{"compound": "intermetallic TiTaNb2", "space_group": "F-43m", "method": "r2SCAN", "remark": "metallic, and in good metals electrons carry most of the heat", "ratio of bulk modulus to shear modulus": 5.22, "longitudinal wave speed cL [km s⁻¹]": 4.48, "vt [km s⁻¹]": 1.75, "average speed of sound [km s⁻¹]": 1.98, "TD [K]": 226, "minimal lattice thermal conductivity (k_min) [W m⁻¹ K⁻¹]": 0.65}
{"compound": "Ca2La2Zn3", "space_group": "R-3m", "method": "r2SCAN", "real part of the relative permittivity at 633 nm": -7.6, "imaginary part of the dielectric constant at a wavelength of 633 nm": 19}
{"compound": "AcCuIO6", "space_group": "C2", "method": "r2SCAN", "magnitude of the Cu spin magnetic moment with spin-orbit coupling [Bohr magnetons]": 0.69, "spin contribution to the total magnetic moment with SOC [μB per formula unit]": 1.00}
{"compound": "rubidium potassium iridium oxide (Rb2KIrO6)", "space_group": "Fm-3m", "method": "r2SCAN", "m*_DOS (electrons) [m_0]": 3.0, "effective density of states in the conduction band at 300 K [cm^-3]": 1.3e+20, "spacing of the two lowest CBs [eV]": 0.44, "effective hole mass [m_0]": 6.3, "hole density-of-states effective mass [m_0]": 18, "Nv at 300 K [cm^-3]": 1.8e+21}
{"compound": "thallium manganese protactinium sulfide (Tl2MnPaS4)", "space_group": "P2/m", "method": "r2SCAN", "V/N [Å3/atom]": 25}
{"compound": "rubidium tellurate", "space_group": "Ama2", "method": "r2SCAN + spin-orbit coupling", "energy separation of the spin-split valence bands [meV]": 1, "conduction-band spin splitting Δc [meV]": 0.00}
{"compound": "K2YAcSe4", "space_group": "P2/m", "method": "r2SCAN+rVV10", "electron effective mass along a direction 6° from [100] [m_0]": 0.51, "me*[010] [m_0]": 0.54, "electron effective mass at 6° from c* [m_0]": 0.83}
{"compound": "K4AuI3", "space_group": "Cmmm", "method": "r2SCAN+rVV10", "average QTAIM atomic volume of K [Å^3]": 22.7, "average QTAIM atomic volume of Au [Å^3]": 55.3, "average QTAIM atomic volume of I [Å^3]": 61.4}
{"compound": "intermetallic Ca4Al3Sn", "space_group": "Pmm2", "method": "r2SCAN", "V/N [Å3/atom]": 29}
{"compound": "potassium yttrium polyphosphate", "space_group": "C2/c", "method": "r2SCAN", "m*_DOS (electrons) [m_0]": 0.53, "effective density of states in the conduction band at 300 K [cm^-3]": 9.6e+18, "spacing of the two lowest CBs [eV]": 0.41, "effective hole mass [m_0]": 8.7, "hole density-of-states effective mass [m_0]": 11, "Nv at 300 K [cm^-3]": 9.2e+20}
{"compound": "cobalt(II) fluorosulfate", "space_group": "P-3", "method": "r2SCAN+U+rVV10", "magnitude of CQ(S) [MHz]": 13.4, "highest NQR transition frequency for S [MHz]": 6.70, "electric field gradient Vzz at O [×10²¹ V/m²]": 13.7, "quadrupole asymmetry parameter for oxygen": 0.17, "magnitude of CQ(O) [MHz]": 8.49, "highest NQR transition frequency for O [MHz]": 2.53}
{"compound": "calcium niobium fluoride (CaNbF7)", "space_group": "P21/m", "method": "r2SCAN shifted to the HSE06 gap", "long-wavelength refractive index": 1.61, "ion-clamped dielectric constant": 2.60, "optical constant n at 589 nm": 1.63, "double refraction at long wavelengths": 0.013, "Δn at 589 nm": 0.014, "νd": 62}